DFT results

crystal	space group	method	result
CdCs3I4NO3	Pnma	HSE06	theoretical least direct gap 4.23 eV; theoretical band gap with spin-orbit coupling 3.95 eV; theoretical least direct gap with spin-orbit coupling 3.95 eV
Ag3Cl8Cr	C222	r²SCAN+U+rVV10	states at the Fermi level 0.55 per eV per atom
Hf3Ti3CoTe2	P-62m	r2SCAN	volume 18.7 Å³ per atom
BaCa2MgTe4	Cmcm	HSE06	theoretical band gap 2.07 eV
Br6Cd2NaRb	R3	r²SCAN+rVV10	volume 30.6 Å³ per atom
GeO6TeZn	P312	r2SCAN	gap slope with pressure 40.0 meV/GPa; theoretical gap slope with log volume -5.77 eV; theoretical least direct gap slope with log volume -5.23 eV; hydrostatic bulk modulus 144 GPa
Bi2O8PuTl	C2/m	HSE06	theoretical band gap 1.27 eV
Mg2Ag5Al3	C2/m	r2SCAN	formation energy -0.04 eV per atom